Calculated properties

4H-silicon carbide, point defect Ca_Si, 4H structure, k site of the Si sublattice, defect charge -2, 1e20 defects per cm³, phonon-carrier scattering excluded / PBEsol (partly with r²SCAN force constants) + T-matrix and Boltzmann transport (remark: the same calculation in r2SCAN missed its lab check on dopants that give free carriers; the defect's scattering is probably a little low; from a small supercell, whose images affect the defect strongly) / average rate of phonon scattering by defects at 2 THz 0.71 ns⁻¹ / average rate of phonon scattering by defects at 3 THz 6.1 ns⁻¹ / average rate of phonon scattering by defects at 4 THz 100 ns⁻¹ / average rate of phonon scattering by defects at 6 THz 120 ns⁻¹ / average rate of phonon scattering by defects at 8 THz 110 ns⁻¹ / average rate of phonon scattering by defects at 12 THz 83 ns⁻¹
beta-gallium(III) oxide, point defect Y_Ga, octahedral Ga position, charge q = 0, defect density 1e20 cm⁻³ / HSE06 (partly with r²SCAN force constants) + T-matrix and Boltzmann transport (remark: the same calculation in r2SCAN missed its lab check) / average rate of phonon scattering by defects at 1.5 THz 1.6 ns⁻¹ / average rate of phonon scattering by defects at 2 THz 9.6 ns⁻¹ / average rate of phonon scattering by defects at 3 THz 67 ns⁻¹ / average rate of phonon scattering by defects at 4 THz 70 ns⁻¹ / average rate of phonon scattering by defects at 6 THz 46 ns⁻¹